Calculated properties

According to r2SCAN meta-GGA, Sc₆Ni₅ [Immm] has an intraband plasma frequency of 3.40 eV, a √⟨v_F²⟩ of 3.31 ×10⁵ m/s, a ρλ of 15.5 ×10⁻¹⁶ Ω m², a min. plasma freq. of 2.39 eV, a maximum plasma energy ħω_p of 4.24 eV and a resistivity scaling figure of merit ρλ for the best axis of 10.7 ×10⁻¹⁶ Ω m². According to r2SCAN meta-GGA, Sc₂MgSi₂ [P4/mbm] has an intraband plasma frequency of 2.78 eV, a √⟨v_F²⟩ of 4.32 ×10⁵ m/s, a ρλ of 28.3 ×10⁻¹⁶ Ω m², a min. plasma freq. of 2.41 eV, a maximum plasma energy ħω_p of 3.41 eV and a resistivity scaling figure of merit ρλ for the best axis of 18.3 ×10⁻¹⁶ Ω m².